Calculated properties

3C-SiC, aluminum incorporated on the silicon sublattice neighboring aluminum incorporated on the silicon sublattice, minimum-energy configuration at every charge state; HSE06 (remark: not checked against measurements); relaxation volume for q = -1, E_F at the VBM 7.5 Å³; Ω_rel for q = -1 with E_F at the conduction-band minimum 7.9 Å³; min. slope of formation energy vs. (001) biaxial tensile strain across orientational variants of the defect, q = -1, E_F = VBM -171 meV/%; (dE_f/dε_∥)_max over orientations, (001) biaxial strain, tension positive, q = -1, E_F = E_VBM -89 meV/%; minimum ∂E_form/∂ε over orientations, uniaxial tension along [110] with lateral relaxation, charge state -1, Fermi level at E_v -95 meV/%; strain coefficient of the formation energy (tension positive) for uniaxial loading along [110] with free lateral relaxation, most positive over orientations, charge -1, Fermi level at E_V 1 meV/%
α-GaN, calcium incorporated on the gallium sublattice neighboring interstitial hydrogen, minimum-energy configuration at every charge state; DD-r2SCAN (remark: not checked against measurements); relaxation volume for q = +1, E_F at the VBM 13.9 Å³; Ω_rel for q = +1 with E_F at the conduction-band minimum 19.9 Å³; change in formation energy per unit tensile biaxial strain in the (001) plane for charge state +1 with the Fermi level at the valence band maximum -326 meV/%; minimum ∂E_form/∂ε over orientations, uniaxial tension along [100] with lateral relaxation, charge state +1, Fermi level at E_v -112 meV/%; strain coefficient of the formation energy (tension positive) for uniaxial loading along [100] with free lateral relaxation, most positive over orientations, charge +1, Fermi level at E_V -107 meV/%